[harmonic transition-state theory on RPBE//rev-vdW-DF2] reaction AlH(CH3)2* → AlH(CH3)* + CH3* on Al/Ni-terminated NiAl(110) precovered with 2.4 dmap per nm², 1.64 nm² cell, dmap: 1-dimethylamino-2-propoxide (remark: the layer rearranges into a lower form than its reference; the layer has a lower arrangement that the search missed): log₁₀(k_−1/s⁻¹), reverse step, per site with θ = 1 for each reacting adsorbate, T = 300 °C = 8.4
[r2SCAN] hexagonal Ta2AlC (P63/mmc, #194), point defect Rh(i) (remark: not checked against measurements): solution energy of Rh relative to bulk Rh = 0.21 eV